When the SnZr2 (1 0 0) surface [P4/nmm] (8.1 Å film) is calculated with r2SCAN meta-GGA, the mean nearest-neighbor separation is 2.947 Å, the slab thickness between the outermost nuclei is 6.466 Å and the closest atom–atom distance is 2.877 Å.

We ran r2SCAN+D3(BJ) on an ultrathin sheet of SnTiS3Se [Cm] (2 layers) and found that its mean nearest-neighbor separation is 2.494 Å, its vertical height h between the lowest and highest atoms is 8.982 Å and its average layer-to-layer distance is 5.946 Å.

We ran r2SCAN+rVV10 on the (110) surface of MgRuNiAl [F-43m] (12.6 Å film) and found that its surface energy is 2.25 J/m^2.

We ran DFT (PBEsol) on NaScTiSnO6 [R3] and found that its mixing energy relative to NaScTi2O6 and NaScSn2O6 in the R3 structure is -1.572 meV per atom.

We ran rVV10 on a neutral Se(i) center in Ga8Te3SeS4 [P1] (32-atom cell) and found that its computed largest eigenvalue gap in the neighborhood of the Fermi level is 0.508 eV and its computed energy gap between occupied and unoccupied states is 0.508 eV.

When a neutral V(Fe) center (site 2 of 3) in IrFe7 [I4/mmm] (32-atom cell) is calculated with r2SCAN+rVV10, the density of states within about 0.4 eV of the Fermi energy is 0.650 states/eV per atom, the spin polarization near the Fermi level is -48.24 %, the net spin magnetisation per cell is 77.95 Bohr magnetons and the highest spin magnetic moment among all atomic sites is 3.023 Bohr magnetons.

When the stannite CFTS (1 0 0) surface (5.4 Å film) is calculated with DFT-LDA (remark: not the ground state), the net magnetic moment μ is 0.42 μB per atom.

We ran DFT (PBEsol) on a neutral V(Te) center (site 2 of 2) in Ga2MgSe2Te2 [P1] (35-atom cell) and found that its computed largest eigenvalue gap in the neighborhood of the Fermi level is 1.406 eV and its computed energy gap between occupied and unoccupied states is 1.406 eV.

When the Al5NiRu4 (1 1 0) surface [P4/mmm] (8.4 Å film) is calculated with MACE-MPA-0 (machine-learned potential), the surface energy is 2.15 J/m^2.

When a neutral B(i) center in CrZrB [P4/nmm] (24-atom cell, from the pure elements) is calculated with optB88-vdW (remark: doubtful: it includes the strain energy of another functional's geometry), the energy of formation is 0.99 eV.

We ran HSE06 hybrid DFT on the InAuPd4 (1 0 0) surface [C2/m] (16.8 Å film) (remark: doubtful: it includes the strain energy of another functional's geometry) and found that its surface energy is 1.37 J/m^2.

We ran mBJ on Pb3S2Se [Cm] and found that its computed largest eigenvalue gap in the neighborhood of the Fermi level is 1.135 eV and its computed energy gap between occupied and unoccupied states is 1.135 eV.

When a neutral B(i) center in Y2SiSe [P4/mmm] (32-atom cell) is calculated with DFT (PBEsol), the maximum atomic displacement in the host lattice is 0.296 Å.

We ran SOGGA on As2OSeS [C2/m] and found that its hole conductivity effective mass (directional harmonic mean) is 0.606 m0.

When Al4CuMo [I4/mmm] is calculated with HSE06 hybrid DFT, the density of states within about 0.4 eV of the Fermi energy is 0.142 states/eV per atom.

When ZnNaRbS2 [C2/c] is calculated with SOGGA, the electron effective mass is 0.26 m0.